First-principles data

MACE-MPA-0 (machine-learned potential) run on V4Mn in R-3m finished: wavenumber of the lowest-lying optical phonon at the Brillouin zone centre (negative if imaginary) = 214.0 cm^-1
PBEsol run on FeVSrP2 in I-4m2 finished: wavenumber of the lowest-lying optical phonon at the Brillouin zone centre (negative if imaginary) = 117.5 cm^-1
PBEsol run on GaSrSiH in P3m1, +1.2% biaxial strain in the (10-10) plane finished: wavenumber of the lowest-lying optical phonon at the Brillouin zone centre (negative if imaginary) = 124.9 cm^-1
PET-OMat-S (machine-learned potential) run on SnAgCu in R-3m finished: wavenumber of the lowest-lying optical phonon at the Brillouin zone centre (negative if imaginary) = 37.77 cm^-1
MACE-MPA-0 (machine-learned potential) run on Ag2SrTe2 in I4/mmm finished: wavenumber of the lowest-lying optical phonon at the Brillouin zone centre (negative if imaginary) = 50.13 cm^-1
MACE-MPA-0 (machine-learned potential) run on Zr2CaBaO6 in Amm2 finished: wavenumber of the lowest-lying optical phonon at the Brillouin zone centre (negative if imaginary) = -93.05 cm^-1
PET-OMat-S (machine-learned potential) run on Ru3Al3Ti2 in R-3m finished: wavenumber of the lowest-lying optical phonon at the Brillouin zone centre (negative if imaginary) = 102.7 cm^-1
rVV10 run on C2H6O6 in P21/c, at 3 GPa finished: wavenumber of the lowest-lying optical phonon at the Brillouin zone centre (negative if imaginary) = 66.95 cm^-1
HSE06 run on CuCo3Nb2 in R-3m finished: wavenumber of the lowest-lying optical phonon at the Brillouin zone centre (negative if imaginary) = -67.10 cm^-1
SevenNet-l3i5 (machine-learned potential) run on UAsTe in I4/mmm finished: wavenumber of the lowest-lying optical phonon at the Brillouin zone centre (negative if imaginary) = 49.43 cm^-1
r2SCAN run on AlGaInP3 in P3m1 finished: wavenumber of the lowest-lying optical phonon at the Brillouin zone centre (negative if imaginary) = 62.98 cm^-1
PBEsol run on TiRaLi2Se4 in I-42m finished: wavenumber of the lowest-lying optical phonon at the Brillouin zone centre (negative if imaginary) = 54.19 cm^-1, one-third of the trace of the high-frequency dielectric tensor = 6.213, static refractive index n(0) averaged over directions = 2.493
HSE06 run on GaCu2Hf2SiAs2 in P-4m2 finished: wavenumber of the lowest-lying optical phonon at the Brillouin zone centre (negative if imaginary) = 79.25 cm^-1
EAM (force field) run on NiW4 in I4/m finished: wavenumber of the lowest-lying optical phonon at the Brillouin zone centre (negative if imaginary) = 124.0 cm^-1
MACE-MPA-0 (machine-learned potential) run on PbSnZr6 in Pm-3 finished: wavenumber of the lowest-lying optical phonon at the Brillouin zone centre (negative if imaginary) = 76.02 cm^-1
SevenNet-0 (machine-learned potential) run on Ni4BaO7 in P6_3/m finished: wavenumber of the lowest-lying optical phonon at the Brillouin zone centre (negative if imaginary) = 49.88 cm^-1